Computed values

Task: estimate the RPBE on r2SCAN geometries result for one impact of a neutral 15 eV He atom on bare W(100) (incident along the normal, on a line that passes 1.86 Å from W at the top and 1.99 Å from W at the top, slab at 0 K, at the moment of the greatest force on the projectile) (remark: not checked against measurements; one trajectory, not a mean).
Answer: potential energy U, with U = 0 for the slab at rest and the projectile infinitely far away 14.50 eV

Task: estimate the PBEsol on r2SCAN geometries result for one impact of a neutral 25 eV H atom on bare Cu(111) (incident along the normal, on a line that passes 0.71 Å from Cu at the top and 1.90 Å from Cu at the top, slab at 0 K, at the moment of the greatest force on the projectile) (remark: not checked against measurements; one trajectory, not a mean; leaves out the loss to the electrons, which may be larger).
Answer: potential energy U, with U = 0 for the slab at rest and the projectile infinitely far away 9.95 eV

Q: What does r2SCAN+rVV10 on r2SCAN geometries give for one impact of a neutral 5 eV H atom on bare m-HfO2(-111) surface (incident along the normal, aimed at a point 0.1 Å from the highest Hf atom, on a line that passes 1.69 Å from O at the top and 0.10 Å from Hf 0.9 Å below the top, slab at 0 K, at the moment of the greatest force on the projectile) (remark: not checked against measurements; one trajectory, not a mean)?
A: The potential energy U, with U = 0 for the slab at rest and the projectile infinitely far away is 4.88 eV.

Task: estimate the RPBE on r2SCAN geometries result for one impact of a neutral 25 eV Ar atom on p(2×2)-reconstructed Si(100) (initially bare, buckled dimers) after an uptake of 13.5 F atoms nm⁻² (incident along the normal, aimed at a point 0.1 Å from the middle of the widest gap between the top atoms, on a line that passes 1.44 Å from F 0.5 Å below the top and 0.89 Å from Si 3.5 Å below the top, slab at 0 K, at the moment of the greatest force on the projectile) (remark: not checked against measurements; one trajectory, not a mean).
Answer: potential energy U, with U = 0 for the slab at rest and the projectile infinitely far away 14.65 eV

Q: What does r2SCAN+rVV10 on r2SCAN geometries give for one impact of a neutral 14.3 eV Xe atom on clean (111) surface of platinum (projectile launched 45° from the normal, aimed to miss one top-layer platinum atom by 1.84 Å and another by 1.91 Å, 0 K substrate, taken when the projectile feels the strongest force) (remark: not checked against measurements; one trajectory, not a mean)?
A: The potential energy U, with U = 0 for the slab at rest and the projectile infinitely far away is 4.44 eV.

Q: What does RPBE on r2SCAN geometries give for one impact of a neutral 5 eV Ar atom on graphite(0001) surface (projectile launched 45° from the normal, aimed to miss one top-layer carbon atom by 1.26 Å and another by 0.43 Å, 0 K substrate, taken when the projectile feels the strongest force) (remark: not checked against measurements; one trajectory, not a mean)?
A: The potential energy U, with U = 0 for the slab at rest and the projectile infinitely far away is 1.99 eV.

Q: What does RPBE on r2SCAN geometries give for one impact of a neutral 35 eV Ar atom on a-SiO2 surface at a free OH coverage of 1.4 per nm² (incident along the normal, aimed at a point 0.1 Å from the highest Si atom, on a line that passes 1.28 Å from O at the top and 1.96 Å from H 0.1 Å above the top, slab at 0 K, at the moment of the greatest force on the projectile) (remark: not checked against measurements; one trajectory, not a mean; a learned potential made the glass)?
A: The potential energy U, with U = 0 for the slab at rest and the projectile infinitely far away is 16.98 eV.

Q: What does r2SCAN+rVV10 on r2SCAN geometries give for one impact of a neutral 5 eV H atom on rearranged NH2/NH-functionalized a-Si3N4 surface (incident along the normal, on a line that passes 1.12 Å from N 4.2 Å below the top and 0.41 Å from Si 5.2 Å below the top, slab at 0 K, at the moment of the greatest force on the projectile) (remark: not checked against measurements; one trajectory, not a mean; a learned potential made the glass)?
A: The potential energy U, with U = 0 for the slab at rest and the projectile infinitely far away is 3.68 eV.

Task: estimate the r2SCAN result for one impact of a neutral 15 eV Ar atom on MoS2 monolayer (incident along the normal, aimed at a point 0.1 Å from the highest atom, which is S, on a line that passes 0.10 Å from S at the top and 1.73 Å from Mo 1.6 Å below the top, slab at 0 K, at the moment of the greatest force on the projectile) (remark: not checked against measurements; one trajectory, not a mean).
Answer: potential energy U, with U = 0 for the slab at rest and the projectile infinitely far away 7.57 eV